crystal & system & theory & remark & shortest bond length Si-H [Å] & longest bond length Si-H [Å] & bond length Si-O (to the surface) [Å] & height above the adsorbate-free surface's top heavy atom [Å] \\
\hline
bare (-111) surface of monoclinic ZrO2 & Si atom (bonded to 4 H, and to O of the surface) of intact adsorbed SiH4, θ = 0.75 nm⁻² & r2SCAN+rVV10 & at best metastable, as a reacted form is lower & 1.48 & 1.64 & 1.73 & 1.1 \\